compound	space group	functional	result
MnZnF5	No. 14	r2SCAN+U	Mn quadrupolar coupling magnitude 42.4 MHz; highest pure quadrupole resonance frequency of manganese 12.6 MHz
BiLa3Na4S8	No. 166	r2SCAN shifted to the HSE06 gap+SOC	direct absorption onset at α = 1 μm⁻¹ 3.09 eV; calculated absorption onset relative to the band gap 0.29 eV; direct absorption onset at α = 10 μm⁻¹ 3.09 eV; direct-transition absorption coefficient α(589 nm) 0.00 per μm; ideal PCE at 0.5 μm absorber thickness (direct transitions only) 3.2 %
NiSr2H6	No. 64	r2SCAN shifted to the HSE06 gap	long-wavelength refractive index 2.54; ε_∞ 6.48; n at 589 nm 3.46; long-wavelength Δn 0.701; birefringence at 589 nm 1.822; direct absorption onset at α = 1 μm⁻¹ 2.34 eV
NaCoC2O6	No. 148	r2SCAN+U	Co quadrupolar coupling magnitude 10.4 MHz; highest pure quadrupole resonance frequency of cobalt 2.23 MHz; V_zz(C) 2.94 ×10²¹ V/m²; C quadrupolar asymmetry parameter η_Q 0.00; V_zz(O) 12.7 ×10²¹ V/m²; O quadrupolar asymmetry parameter η_Q 0.88
Zr8C2O	No. 12	r²SCAN	real part ε_1 of the complex permittivity for 633 nm light 2.9; Im(ε) at 633 nm 18
ZnMg6Sr2	No. 12	r²SCAN	closest Mg–Zn contact distance 2.74 Å; first-neighbor distance r(Mg–Mg) 2.98 Å; closest Sr–Mg contact distance 3.50 Å
Mg3V4(PO4)6	P-1	r2SCAN+U	C45 -3.1 GPa; C46 -2.0 GPa; C56 5.0 GPa
SrCdGeSe4	Ama2	r2SCAN+rVV10	avg. Bader vol. (Sr) 19.9 Å3; avg. Bader vol. (Cd) 21.0 Å3; avg. Bader vol. (Ge) 14.9 Å3; avg. Bader vol. (Se) 34.0 Å3
Zn4Ir	No. 229	r²SCAN	ω_p 4.37 eV; root-mean-square Fermi velocity 5.27 ×10⁵ m/s; bulk resistivity × electron mean free path 14.2 ×10⁻¹⁶ Ω m²
PdNiTe4	No. 10	r2SCAN+rVV10	rigidity modulus 28.8 GPa; Young's modulus 74.2 GPa; Poisson's coefficient ν 0.29; crystal density 7.94 g/cm^3; bulk modulus (K) 53.9 GPa; elastic anisotropy (universal index) 1.5
SnAlBa	No. 187	r²SCAN	imaginary part of the dielectric constant due to interband transitions at 3 eV 15; imaginary part of the dielectric constant due to interband transitions at 5 eV 6.6
BiSn5	No. 191	r²SCAN	closest Sn–Bi contact distance 3.09 Å; first-neighbor distance r(Sn–Sn) 3.09 Å
In4PtPdNa2	No. 38	r²SCAN	avg. Bader vol. (Na) 9.3 Å3; avg. Bader vol. (Pd) 25.5 Å3; avg. Bader vol. (Pt) 28.8 Å3; avg. Bader vol. (In) 25.7 Å3
UHg2TlCl6	No. 225	r2SCAN+U shifted to the HSE06 gap	long-wavelength refractive index 1.92; ε_∞ 3.68; n at 589 nm 1.85; direct absorption onset at α = 1 μm⁻¹ 1.86 eV; calculated absorption onset relative to the band gap 0.01 eV; direct absorption onset at α = 10 μm⁻¹ 3.40 eV
MgCr4Se8	F-43m	r²SCAN	formation enthalpy -0.83 eV atom⁻¹
CuGd2O4	No. 139	r²SCAN	Cu quadrupolar coupling magnitude 3.91 MHz; highest pure quadrupole resonance frequency of copper 1.95 MHz
InBiTeO6	No. 163	r²SCAN	In quadrupolar coupling magnitude 155 MHz; highest pure quadrupole resonance frequency of indium 25.9 MHz; V_zz(Te) 2.98 ×10²¹ V/m²; Te quadrupolar asymmetry parameter η_Q 0.00; V_zz(O) 10.6 ×10²¹ V/m²; O quadrupolar asymmetry parameter η_Q 0.89
Pt5Sc3	No. 65	r²SCAN	N(E_F) 0.45 per eV per atom
AlNi5Si	No. 123	r²SCAN	ω_p 3.87 eV; root-mean-square Fermi velocity 3.18 ×10⁵ m/s; bulk resistivity × electron mean free path 12.7 ×10⁻¹⁶ Ω m²; smallest principal plasma frequency 3.73 eV; Drude plasma energy (maximum over directions) 4.14 eV; ρ_0λ along the best axis 11.0 ×10⁻¹⁶ Ω m²
AgRhBaSb2	No. 129	r2SCAN+rVV10	Fermi-level density of states g(E_F) in the presence of SOC 0.37 per eV per atom
NbCs6F12	No. 148	r²SCAN	calculated E_g (insulating spin channel) 3.79 eV
La3Ag9Al2	Immm	r²SCAN	optical absorption per unit volume of a small spherical particle in water between 400 and 700 nm 28 μm²/μm³; optical absorption per unit volume of a small spherical particle in water between 700 and 1350 nm 4.4 μm²/μm³
PrLaLi2O2Te2	No. 99	r²SCAN	energy offset between the first and second valence bands 0.00 eV
IrTi6Sb	No. 200	r²SCAN	Bader partial charge averaged over Ti sites 0.79 e; Bader partial charge averaged over Ir sites -3.02 e; Bader partial charge averaged over Sb sites -1.71 e